Calculated properties

## amorphous In-Zn-O with In:Zn = 1:1, O atom (neighbours Zn at 1.99 Å (which has 4 O), In at 2.10 Å (6 O), In at 2.23 Å (6 O), In at 2.28 Å (5 O)), defect-free, quenched sample 5
HSE06 ΔSCF on r²SCAN geometries results
remark: not checked against measurements; a learned potential made the glass
O 1s core-level binding energy shift relative to the O average in the defect-free film: 0.00 eV

## Ge3≡Ge• center with its central Ge replaced by P near the interface between GeO₂ and Ge(001), 0.8 Å into the Ge from interface 1
DFT-HSE06 results
remark: one site in one model; not checked against measurements
passivation reaction energy (negative if exothermic) exchanging atoms with black P and Ge (Fermi level at mid-gap of Ge): -0.70 eV

## alpha-Al2O3 (R-3c), Mg on Al's site next to Zr on Al's site, charge +1, spin 1/2, about C1 symmetry, nucleus: O with 3 Al at 1.86 to 1.95 Å and 1 Mg at 2.10 Å, 2.71 Å from the atom with the most spin
r²SCAN on HSE06 geometries results
remark: in a test radical the isotropic part was over 25% off the all-electron value
isotropic hyperfine parameter a for ¹⁷O: -4.03 MHz
anisotropic ¹⁷O hyperfine coupling constant b (A∥ = a + 2b): -4.87 MHz

## non-crystalline Ga₂O₃, O atom (bonded to 3 Ga; 3.13 Å from the defect) at interstitial H (charge -1; as a hydroxyl; nearest metals Ga at 2.4 Å, Ga at 2.5 Å, Ga at 2.7 Å, Ga at 2.9 Å and Ga at 3.2 Å)
HSE06 on r²SCAN geometries results
remark: such values missed their lab check; a learned potential made the glass; metals trap two of the electrons; includes a lasting rearrangement of the glass
¹⁷O NMR quadrupolar coupling parameter C_Q: 6.95 MHz

## gas-phase dissociation SiMe3(OAc) → SiMe3 + OAc
CCSD(T)//ωB97X-D3(BJ) results
remark: not checked against measurements
0 K bond dissociation energy: 5.36 eV

## the reaction Nb(CH3)3Cl2* → Nb(CH2)(CH3)2Cl2* + H* on Si-terminated NbSi2(10-12) precovered with 7.8 Cl per nm², 1.53 nm² cell
optB88-vdW//rev-vdW-DF2 results
remark: the same calculation in rev-vdW-DF2 missed its lab check on clean surfaces' barriers; the layer has a lower arrangement that the search missed; the surface itself rearranges; the layer rearranges into a higher form than its reference, and a lower one may exist
ETS relative to the gas-phase reactant: 1.37 eV

## AlP:Te (F-43m, [Te] = 1.5×10²¹ cm⁻³, 6.25% of the P sublattice), periodic array of neutral dopants, at the undoped r2SCAN lattice, no spin-orbit coupling
DFT-r2SCAN results
remark: not checked against measurements
rms electron–impurity matrix element times supercell volume at momentum transfer 1.15 Å⁻¹, 0.00 eV from the band edge: 90 eV Å³

## rhombohedral LaAlO₃ (R3̄c), substitutional Ca on the La site (Ca_La), net spin 1 μB at charge 0 and 0 μB at charge -1
DFT-HSE06 results
remark: such energies were too low in their lab check
Eem for electron capture at q = 0 (vertical, if radiative): 4.07 eV
vertical photoionisation energy for hole release from charge state 0: 1.39 eV

## amorphous Al2SiO5, one Kr atom
PBE0-D3(BJ) on r²SCAN+rVV10 geometries results
remark: not checked against measurements; a learned potential made the glass; in some cells counted from a lower form of the glass, or one of the path's saddles is unconfirmed, so the barrier may be too low
5-cell median of the bottleneck energy on the easiest diffusion path through the glass, relative to the most stable site: 3.31 eV

## low-cristobalite SiO₂(101) carrying 4.9 single silanol (≡Si–OH) sites per nm², etch step (*O)SiF3 + HCl(g) + H2O(g) → *OH + H2O(g) + SiClF3(g) (HCl breaking the last Si-O back bond, with H2O as the proton's relay; once the site has reacted with 2 HF), 1.63 nm² cell
r²SCAN+rVV10 results
length of the newly formed O–H bond in the product: 0.98 Å

## amorphous Ga-Zn-O with Ga:Zn = 5:1, Ga atom (bonded to 5 O; 3.57 Å from the defect) at two interstitial H from a split H2 (charge 0; as one H on metal and a hydroxyl; the metals nearest to either H are Ga at 1.6 Å, Ga at 2.4 Å, Ga at 2.5 Å, Zn at 2.8 Å and Ga at 3.0 Å)
LAK on r²SCAN geometries results
remark: such values missed their lab check; a learned potential made the glass; the sign means little, as η is near 1
⁷¹Ga C_Q: 13.8 MHz

## Al₂Sc (Fd3̄m), isolated 1.07 nm thick (100) slab, 11 atomic layers, both faces Al-terminated
PBEsol on rescaled r²SCAN geometries results
density of states at the Fermi level: 0.782 states/(eV atom)

## NH₂ on GaAs(100)-(2×2) terminated by As-S dimers, coverage 0.78 per nm², intact
rev-vdW-DF2//r²SCAN+rVV10 results
remark: not checked against measurements; a bond of the surface opens
adsorption energy E_ads (negative = exothermic): -1.85 eV

## elementary step Si₂H₆* → SiH₃SiH₂* + H* on NiSi(111) (Ni/Si termination, CH₂CHCH₂ precoverage 1.7 nm⁻²), 1.16 nm² cell
optB88-vdW//rev-vdW-DF2 results
remark: not checked against measurements; an adsorbed state may be short-lived; it may split as it lands
reaction energy for separately adsorbed reactants and products: -1.10 eV

## P-for-Al substitution at the Al₃Sc(111)‖3C-SiC(111) (Si-terminated) coincidence interface, substituting on the most open Al site, one solute atom per 1.16 nm², matched at 4:13 surface cells, rotated by 13.9°, SiC strained by 4.1% and 4.1%
DFT-r2SCAN results
remark: not checked against measurements; an idealized interface, with no sites tried inside the SiC
solute segregation energy, referenced to a substitutional site in bulk Al₃Sc (negative values favour segregation): -0.56 eV

## a shorted capacitor of polar (Pca21) ZrO2 (111) between Ru(0001) electrodes, 8 cation planes thick, hcp Ru strained to fit the film, abrupt single-domain model, polarization counted from cubic fluorite, planes counted from the interface that the polarization points away from
r²SCAN+rVV10 results
remark: not checked against measurements
polar cation–anion off-centring along the film normal in cation layer 7: 0.18 Å
polar cation–anion off-centring along the film normal in cation layer 8: 0.23 Å